Calculated properties

Calculations on the (001) face of MgIrGe [P4/nmm] (12.3 Å thick film) with SCAN+rVV10 (remark: doubtful: it includes the strain energy of another functional's geometry) yield a surface energy of 1.02 J/m2. With PBEsol, we obtain for Ta replacing Sc (TaSc) (12-fold site) in Sc6MoAs2 [P-62m] (1/18 substitution) a density of states within about 0.4 eV of the Fermi level of 0.794 states/eV per atom.